Q: What does r2SCAN+rVV10 give for a Pm-3m Ti3AlC(110)/Pbcn W2C(010) stack?
A: The work of interfacial separation is 5.35 J m⁻², the shortest interatomic distance across the interface is 2.02 angstrom and the contact potential difference Φ(Ti3AlC) − Φ(W2C) is -1.47 eV.

Q: What does r2SCAN+rVV10 give for a Pm-3m CsBr(100)/Pm-3m SrTiO3(100) stack?
A: The work of interfacial separation is 0.264 J m⁻², the shortest interatomic distance across the interface is 2.77 angstrom and the dipole potential step across the interface is -0.0250 eV.

Task: estimate the r2SCAN+rVV10 result for an Im-3m Ta(100)/P2_1 HfZrO4(001) [ferroelectric hafnia (100)] stack (remark: this method failed a lab check: work of separation).
Answer: work of interfacial separation 2.50 J m⁻²

Q: What does r2SCAN+rVV10 give for Fm-3m K2SiF6(111) on P63/mmc WSe2(0001)?
A: The work of interfacial separation is 0.231 J m⁻², the shortest interatomic distance across the interface is 3.30 angstrom and the dipole potential step across the interface is -0.210 eV.

Q: What does r2SCAN+rVV10 give for a P4/nmm CaHI(001)/Fd-3m Ge(100) stack?
A: The work of interfacial separation is 0.320 J m⁻², the shortest interatomic distance across the interface is 3.80 angstrom and the dipole potential step across the interface is 0.0874 eV.

Q: What does r2SCAN+rVV10 give for a Fm-3m NaBr(110)/Pmc2_1 ScAlN2(010) [wurtzite (10-10)] stack?
A: The work of interfacial separation is 0.984 J m⁻², the shortest interatomic distance across the interface is 2.32 angstrom and the dipole potential step across the interface is -0.346 eV.

Task: estimate the r2SCAN+rVV10 result for a P6_3/mmc AlTi4N3(0001)/P-62m Pd2Si(0001) stack.
Answer: work of interfacial separation 4.20 J m⁻², shortest interatomic distance across the interface 2.48 angstrom and contact potential difference Φ(AlTi4N3) − Φ(Pd2Si) 0.348 eV

Q: What does r2SCAN+rVV10 give for a Pmmn Cu3Al(100)/Pbcn Mo2C(010) stack?
A: The work of interfacial separation is 3.94 J m⁻², the shortest interatomic distance across the interface is 1.99 angstrom and the contact potential difference Φ(Cu3Al) − Φ(Mo2C) is 0.491 eV.